Computed values

Ti$_{2}$Nb$_{2}$N$_{3}$ (No. 12) / r2SCAN / volumetric mass density: 6.811 g/cm³ / average distance from each atom to its closest neighbor: 2.107 Å / a: 10.08 Å / b lattice parameter: 3.012 Å / unit-cell edge length c: 5.267 Å / lattice angle β of the conventional cell: 99.30 deg